First-principles data

HSE run on o-HfO2 (Pca21), Ta_Hf-Zr_Hf pair, charge -1, spin 1, about C1 symmetry, nucleus: O with 2 Hf at 2.08 to 2.09 Å and 1 Ta at 2.12 Å, 2.12 Å from the atom with the most spin (remark: the electron may be partly the host's own) finished: spin-up minus spin-down p occupation in the atom's PAW sphere = 0.002 electrons
PBEsol ΔSCF on r2SCAN+rVV10 geometries run on trimethylsilylated α-cristobalite SiO2(101) (2.4 OSiMe3/nm², 2.4 OH/nm²), Si atom (in Cl2Si; bonded to 2 Cl, and to C and Si of the surface) of reacted SiCl2 (turned into CH3Cl2Si (with CH3 from the slab, on Si)), coverage 0.61 per nm² (remark: not checked against measurements; one of several forms of this termination; other products may be lower) finished: E_B(Si 2p3/2) − E_B(Si 2p3/2 of Si bonded to 2 Cl in gas-phase SiCl2) = -2.89 eV
LAK on r2SCAN geometries run on amorphous indium gallium zinc oxide with an atomic ratio of In:Ga:Zn = 10:1:1, In atom (bonded to 5 O; to 6 O without the defect; 2.32 Å from the defect) at an O vacancy with one H 2.6 Å away (charge -1; as H on metal; the missing O was bonded to 3 In; the metals nearest to the vacant site are In at 1.9 Å, In at 2.2 Å, In at 2.3 Å, In at 2.9 Å and Zn at 3.2 Å) (remark: such values missed their lab check, which had only other elements; a learned potential made the glass; it may ionize in a larger cell; metals trap two of the electrons, and in HSE06 such forms are almost never as stable as charge +1) finished: ¹¹⁵In nuclear quadrupole coupling constant (C_Q) = -205 MHz
HSE06 ΔSCF on r2SCAN geometries run on amorphous Ga-Zn oxide (Ga:Zn = 5:1), Ga atom (neighbours O at 1.84, 1.84 and 1.94 Å; H at 1.54 Å; nearest metal Ga at 2.96 Å; 1.54 Å from the defect) at an O vacancy holding one H (charge -1; as H on metal; the missing O was bonded to 3 Ga; nearest metals Ga at 1.8 Å, Ga at 1.8 Å, Ga at 1.9 Å, Zn at 3.6 Å and Ga at 3.6 Å) (remark: not checked against measurements; a learned potential made the glass; metals trap two of the electrons; without the cell's charged background, about 0.2 eV higher per unit of positive charge) finished: Ga 2p XPS binding energy shift vs. the mean over Ga atoms in the defect-free film = -0.43 eV
RPBE//rev-vdW-DF2 run on CH3CH2OH* → CH3CH2O* + H* on Ir(111) with 2.5 Me-amd per nm², 1.61 nm² cell, Me-amd: N,N'-dimethylacetamidinate (remark: any barrier to entering the layer is left out) finished: apparent activation barrier, referenced to the gas-phase reactant = 0.97 eV
HSE06 on r2SCAN geometries run on amorphous In-Ga oxide (In:Ga = 1:2), O atom (bonded to 1 In and 2 Ga; 3.72 Å from the defect) at interstitial H (charge +1; as a hydroxyl; nearest metals Ga at 2.3 Å, Ga at 2.4 Å, In at 2.8 Å, Ga at 3.0 Å and Ga at 3.0 Å) (remark: such values missed their lab check; a learned potential made the glass) finished: ¹⁷O quadrupole coupling constant (C_Q) = 5.01 MHz
TASK run on O vacancy with added H and F near the interface of monoclinic HfO2(001) on amorphous SiO2, 0.2 Å into the monoclinic HfO2 from interface 1 (remark: one site in one model; shallow levels aren't counted; includes a wider rearrangement of the stack) finished: stable charge state with the Fermi level at the VBM of monoclinic HfO2 = 2 e, stable charge with the Fermi level at the CBM of monoclinic HfO2 = -2 e
rev-vdW-DF2 run on β-Si3N4(0001) with 6.0 NH2 and 6.0 NH per nm², band of the N-H stretch of hydrogen-bonded NH bonded to two Si (the higher in wavenumber of 2 such; one mode per cell) at the reacting site after the step N-H* + SiHCl3 → N-SiHCl2* + HCl, 1.5 nm² cell (remark: not checked against measurements; the product may have lower forms) finished: IR intensity per cell with the field normal to the surface = 25 km/mol